According to r²SCAN, substitutional Cl on the C site (ClC) in 4H-silicon carbide in P63mc, #186 (lowest-energy structure taken separately for each charge) (remark: the spin is unsure; not checked against measurements) has a lowest eigenvalue of the elastic dipole tensor in charge state +1, with the Fermi level at the VBM (positive for lattice expansion) of 11.5 eV, a second-largest principal value of the elastic dipole tensor Pij at q = +1 with the Fermi level at the valence band edge (positive sign for expansion) of 17.7 eV and a most positive principal value of the elastic dipole tensor for charge state +1, Fermi level pinned at the VBM (positive for an expansive defect) of 22.0 eV.

According to HSE06, substitutional N on the O site neighboring substitutional Ti on the Ga site (NO–TiGa) in β-gallium oxide in C2/m, #12 (lowest-energy structure taken separately for each charge) (remark: not checked against measurements) has a lowest principal value of the force dipole tensor at defect charge q = 0 (positive when it dilates the crystal) of 1.8 eV, a P2 (q = 0), elastic dipole tensor eigenvalue with P1 ≤ P2 ≤ P3 (positive for expansion) of 2.9 eV and a largest eigenvalue of the defect force-dipole tensor at charge 0 (positive when the defect expands the lattice) of 3.1 eV.

At the r²SCAN level, an interstitial F atom neighboring an interstitial F atom (F_i–F_i) in wurtzite gallium nitride (lowest-energy structure taken separately for each charge) (remark: not checked against measurements) shows a lowest eigenvalue of the elastic dipole tensor in charge state -2, with the Fermi level at the VBM (positive for lattice expansion) of 14.7 eV, a second-largest principal value of the elastic dipole tensor Pij at q = -2 with the Fermi level at the valence band edge (positive sign for expansion) of 16.4 eV and a most positive principal value of the elastic dipole tensor for charge state -2, Fermi level pinned at the VBM (positive for an expansive defect) of 32.4 eV.

According to HSE06, substitutional La on the Hf site (LaHf) in polar orthorhombic hafnium oxide in Pca21, #29 (lowest-energy structure taken separately for each charge) (remark: not checked against measurements) has a lowest eigenvalue of the elastic dipole tensor in charge state -1, with the Fermi level at the VBM (positive for lattice expansion) of 15.7 eV, a second-largest principal value of the elastic dipole tensor Pij at q = -1 with the Fermi level at the valence band edge (positive sign for expansion) of 19.0 eV and a most positive principal value of the elastic dipole tensor for charge state -1, Fermi level pinned at the VBM (positive for an expansive defect) of 25.5 eV.

According to HSE06, substitutional Cr on the B site (CrB) in cubic boron nitride (lowest-energy structure taken separately for each charge) (remark: not checked against measurements) has a lowest principal value of the force dipole tensor at defect charge q = 0 (positive when it dilates the crystal) of 21.5 eV, a P2 (q = 0), elastic dipole tensor eigenvalue with P1 ≤ P2 ≤ P3 (positive for expansion) of 22.7 eV and a largest eigenvalue of the defect force-dipole tensor at charge 0 (positive when the defect expands the lattice) of 34.1 eV.

According to DD-r2SCAN, substitutional Ru on the In site (RuIn) in c-indium oxide (lowest-energy structure taken separately for each charge) (remark: the supercell may bias an open shell's anisotropy; not checked against measurements) has a lowest eigenvalue of the elastic dipole tensor in charge state +1, with the Fermi level at the VBM (positive for lattice expansion) of -7.8 eV, a second-largest principal value of the elastic dipole tensor Pij at q = +1 with the Fermi level at the valence band edge (positive sign for expansion) of -6.2 eV and a most positive principal value of the elastic dipole tensor for charge state +1, Fermi level pinned at the VBM (positive for an expansive defect) of -5.8 eV.

According to DD-r2SCAN, substitutional B on the Si site neighboring substitutional O on the N site (BSi–ON) in beta-silicon nitride (lowest-energy structure taken separately for each charge) (remark: the pair may not be bound; not checked against measurements) has a lowest eigenvalue of the elastic dipole tensor in charge state -2, with the Fermi level at the VBM (positive for lattice expansion) of -17.8 eV, a second-largest principal value of the elastic dipole tensor Pij at q = -2 with the Fermi level at the valence band edge (positive sign for expansion) of -12.8 eV and a most positive principal value of the elastic dipole tensor for charge state -2, Fermi level pinned at the VBM (positive for an expansive defect) of 8.2 eV.

According to PBEsol, a Cu-vacancy complex (CuMo–VMo) in molybdenum (Mo) in Im-3m, #229 (in the lowest-energy configuration along its migration path) (remark: this method missed its lab check) has a lowest principal elastic dipole moment (positive sign: defect expands the lattice) of -16.4 eV, a P2, elastic dipole tensor eigenvalue with P1 ≤ P2 ≤ P3 (positive for expansion) of -15.2 eV and a maximum eigenvalue of the elastic dipole tensor Pij (positive = expansive) of -15.2 eV.

At the DD-r2SCAN level, Sn on Ga's site next to a vacancy of Zn in InGaZnO4 in P2/m (with its cations ordered, in its lowest form at each charge) (remark: not checked against measurements) shows a lowest eigenvalue of the elastic dipole tensor in charge state -1, with the Fermi level at the VBM (positive for lattice expansion) of 4.6 eV, a second-largest principal value of the elastic dipole tensor Pij at q = -1 with the Fermi level at the valence band edge (positive sign for expansion) of 10.0 eV and a most positive principal value of the elastic dipole tensor for charge state -1, Fermi level pinned at the VBM (positive for an expansive defect) of 10.6 eV.

According to r²SCAN, substitutional Ni on the Mo site (NiMo) in alpha-molybdenum disilicide (remark: not checked against measurements) has a lowest principal elastic dipole moment (positive sign: defect expands the lattice) of -5.2 eV, a P2, elastic dipole tensor eigenvalue with P1 ≤ P2 ≤ P3 (positive for expansion) of -2.7 eV and a maximum eigenvalue of the elastic dipole tensor Pij (positive = expansive) of -2.7 eV.

According to HSE06, substitutional Mg on the Ga site neighboring an interstitial H atom (Mg_Ga–H_i) in zinc-blende gallium phosphide (lowest-energy structure taken separately for each charge) (remark: not checked against measurements) has a lowest principal value of the force dipole tensor at defect charge q = 0 (positive when it dilates the crystal) of 8.0 eV, a P2 (q = 0), elastic dipole tensor eigenvalue with P1 ≤ P2 ≤ P3 (positive for expansion) of 8.6 eV and a largest eigenvalue of the defect force-dipole tensor at charge 0 (positive when the defect expands the lattice) of 8.6 eV.

At the HSE06 level, substitutional Ir on the Al site (IrAl) in wurtzite aluminum nitride in P63mc, #186 (lowest-energy structure taken separately for each charge) (remark: not checked against measurements) shows a lowest eigenvalue of the elastic dipole tensor in charge state +2, with the Fermi level at the VBM (positive for lattice expansion) of 1.5 eV, a second-largest principal value of the elastic dipole tensor Pij at q = +2 with the Fermi level at the valence band edge (positive sign for expansion) of 1.5 eV and a most positive principal value of the elastic dipole tensor for charge state +2, Fermi level pinned at the VBM (positive for an expansive defect) of 12.7 eV.

At the DD-r2SCAN level, Cu on Y's site in cubic Y2O3 in Ia-3 (in its lowest form at each charge) (remark: the supercell may bias an open shell's anisotropy; not checked against measurements) shows a lowest eigenvalue of the elastic dipole tensor in charge state -1, with the Fermi level at the VBM (positive for lattice expansion) of -8.5 eV, a second-largest principal value of the elastic dipole tensor Pij at q = -1 with the Fermi level at the valence band edge (positive sign for expansion) of -2.4 eV and a most positive principal value of the elastic dipole tensor for charge state -1, Fermi level pinned at the VBM (positive for an expansive defect) of 0.7 eV.

According to HSE06, interstitial O next to interstitial O in hexagonal La2O3 in P-3m1 (in its lowest form at each charge) (remark: the pair may not be bound; not checked against measurements) has a lowest principal value of the force dipole tensor at defect charge q = 0 (positive when it dilates the crystal) of 13.2 eV, a P2 (q = 0), elastic dipole tensor eigenvalue with P1 ≤ P2 ≤ P3 (positive for expansion) of 14.1 eV and a largest eigenvalue of the defect force-dipole tensor at charge 0 (positive when the defect expands the lattice) of 22.6 eV.

According to PBEsol, substitutional Rh on the Ta site (RhTa) in θ-tantalum nitride (remark: not checked against measurements) has a lowest principal elastic dipole moment (positive sign: defect expands the lattice) of -1.1 eV, a P2, elastic dipole tensor eigenvalue with P1 ≤ P2 ≤ P3 (positive for expansion) of 1.4 eV and a maximum eigenvalue of the elastic dipole tensor Pij (positive = expansive) of 1.4 eV.

According to DD-r2SCAN, a vacancy on the Ge sublattice neighboring an interstitial F atom (V_Ge–F_i) in zinc-blende Si0.5Ge0.5 (ordered alloy, ground-state structure in each charge state) (remark: the spin is unsure; not checked against measurements) has a lowest eigenvalue of the elastic dipole tensor in charge state -1, with the Fermi level at the VBM (positive for lattice expansion) of -4.6 eV, a second-largest principal value of the elastic dipole tensor Pij at q = -1 with the Fermi level at the valence band edge (positive sign for expansion) of -4.4 eV and a most positive principal value of the elastic dipole tensor for charge state -1, Fermi level pinned at the VBM (positive for an expansive defect) of 5.8 eV.

At the HSE06 level, an As-on-Ga antisite (AsGa) in CuAu-type In0.5Ga0.5As (ordered alloy, ground-state structure in each charge state) (remark: not checked against measurements) shows a lowest eigenvalue of the elastic dipole tensor in charge state +2, with the Fermi level at the VBM (positive for lattice expansion) of 0.1 eV, a second-largest principal value of the elastic dipole tensor Pij at q = +2 with the Fermi level at the valence band edge (positive sign for expansion) of 4.9 eV and a most positive principal value of the elastic dipole tensor for charge state +2, Fermi level pinned at the VBM (positive for an expansive defect) of 4.9 eV.

At the DD-r2SCAN level, substitutional Y on the Al site (YAl) in alpha-alumina (lowest-energy structure taken separately for each charge) (remark: not checked against measurements) shows a lowest principal value of the force dipole tensor at defect charge q = 0 (positive when it dilates the crystal) of 14.6 eV, a P2 (q = 0), elastic dipole tensor eigenvalue with P1 ≤ P2 ≤ P3 (positive for expansion) of 26.7 eV and a largest eigenvalue of the defect force-dipole tensor at charge 0 (positive when the defect expands the lattice) of 26.7 eV.

According to DD-r2SCAN, a vacancy of O in rutile GeO2 in P42/mnm (in its lowest form at each charge) (remark: not checked against measurements) has a lowest principal value of the force dipole tensor at defect charge q = 0 (positive when it dilates the crystal) of -6.6 eV, a P2 (q = 0), elastic dipole tensor eigenvalue with P1 ≤ P2 ≤ P3 (positive for expansion) of 4.0 eV and a largest eigenvalue of the defect force-dipole tensor at charge 0 (positive when the defect expands the lattice) of 4.4 eV.

According to DD-r2SCAN, an interstitial Ir atom (Ir_i) in alpha-quartz silica in P3221, #154 (lowest-energy structure taken separately for each charge) (remark: the supercell may bias an open shell's anisotropy; not checked against measurements) has a lowest eigenvalue of the elastic dipole tensor in charge state +2, with the Fermi level at the VBM (positive for lattice expansion) of -3.5 eV, a second-largest principal value of the elastic dipole tensor Pij at q = +2 with the Fermi level at the valence band edge (positive sign for expansion) of 4.3 eV and a most positive principal value of the elastic dipole tensor for charge state +2, Fermi level pinned at the VBM (positive for an expansive defect) of 6.5 eV.

According to HSE06, an interstitial H atom (H_i) in zinc-blende gallium arsenide in F-43m, #216 (lowest-energy structure taken separately for each charge) has a lowest eigenvalue of the elastic dipole tensor in charge state -1, with the Fermi level at the VBM (positive for lattice expansion) of 0.8 eV, a second-largest principal value of the elastic dipole tensor Pij at q = -1 with the Fermi level at the valence band edge (positive sign for expansion) of 1.7 eV and a most positive principal value of the elastic dipole tensor for charge state -1, Fermi level pinned at the VBM (positive for an expansive defect) of 1.7 eV.

At the DD-r2SCAN level, substitutional As neighboring substitutional N (AsC–NC) in carbon (C) in Fd-3m, #227 (lowest-energy structure taken separately for each charge) shows a lowest eigenvalue of the elastic dipole tensor in charge state +1, with the Fermi level at the VBM (positive for lattice expansion) of 25.3 eV, a second-largest principal value of the elastic dipole tensor Pij at q = +1 with the Fermi level at the valence band edge (positive sign for expansion) of 30.4 eV and a most positive principal value of the elastic dipole tensor for charge state +1, Fermi level pinned at the VBM (positive for an expansive defect) of 53.4 eV.

At the RPBE level, Si on Ta's site next to a vacancy of Ta in Ta in Im-3m (in the lowest form on its migration path) (remark: a rival form or path lies close; the same calculation in PBEsol missed its lab check) shows a lowest principal elastic dipole moment (positive sign: defect expands the lattice) of -16.5 eV, a P2, elastic dipole tensor eigenvalue with P1 ≤ P2 ≤ P3 (positive for expansion) of -16.5 eV and a maximum eigenvalue of the elastic dipole tensor Pij (positive = expansive) of -15.9 eV.

According to r²SCAN, substitutional Ge on the Sc site (GeSc) in L12 scandium trialuminide in Pm-3m, #221 (remark: not checked against measurements) has a lowest principal elastic dipole moment (positive sign: defect expands the lattice) of 0.9 eV, a P2, elastic dipole tensor eigenvalue with P1 ≤ P2 ≤ P3 (positive for expansion) of 0.9 eV and a maximum eigenvalue of the elastic dipole tensor Pij (positive = expansive) of 1.0 eV.